## gaseous GeF4(PMe3), name: tetrafluoro(trimethylphosphine)germanium
ωB97X-D3(BJ) results
largest F-Ge-P angle: 180 degrees